Calculated properties

[r2SCAN+rVV10] potassium promethium yttrium telluride (K3PmY2Te6) in C2/m: effective electron mass in the b direction = 0.43 m_e, conduction-band effective mass along a = 0.43 m_e, out-of-plane (⊥ ab) electron effective mass m* = 0.74 m_e
[r2SCAN] ZnSc6S4 in Cmcm: unscreened Drude plasma energy = 2.54 eV, minimum unscreened plasma energy over polarizations = 2.19 eV, first (lowest) plasmon energy = 18.05 eV, −Re(ε)/Im(ε) at a wavelength of 633 nm = 0.56, solar energy absorption of an opaque layer = 45 %, daylight transmittance of a 10 nm film = 47 %
[r2SCAN] NbVIr2Ge2 in Pm: volume = 17.1 A^3/atom
[r2SCAN+rVV10] lithium thallium telluride (LiTl3Te2) in Ibam: volume = 31.7 A^3/atom
[r2SCAN] K4Ti3S14 in C2/c: volume = 24.3 A^3/atom
[r2SCAN+U] Li2WF6 in P42/mnm: energy above the ground-state hull = 0.0 meV/atom, crystallographic density D_x = 5.17 g/cm^3
[r2SCAN] K3VO2(SO4)2 in P2_1: rate of change of the band gap with pressure = 35.4 meV/GPa, calculated volume deformation potential of the band gap a_V = -0.82 eV, calculated logarithmic volume derivative of the minimum direct bandgap = -0.78 eV, bulk modulus B = 23.2 GPa
[r2SCAN] Ni2Rh6Pd intermetallic in C2/m: mean Bader atomic volume of nickel = 10.6 Å³, mean Bader atomic volume of rhodium = 14.1 Å³, mean Bader atomic volume of palladium = 14.5 Å³
[r2SCAN] Sr2CaAu intermetallic in Cmcm: wavelength of the dip in reflectivity = 740 nm, reflectivity at the dip = 64 %
[HSE06] MnSc2VO6 in P1: calculated minimum direct energy gap = 2.56 eV
[r2SCAN] strontium palladium silicide (SrPdSi3) in I4mm: absorption cross section per unit volume of a small sphere in water from 400 to 700 nm = 15 μm²/μm³, absorption cross section per unit volume of a small sphere in water from 700 to 1350 nm = 5.9 μm²/μm³
[r2SCAN] Ni3Pd3Pt2 intermetallic in Immm: formation energy from the elements = -0.01 eV atom⁻¹